First-principles data

With DFT (r2SCAN), we obtain for Ba2MgSi (space group P4/nmm) an enthalpy of formation of -0.31 eV atom⁻¹.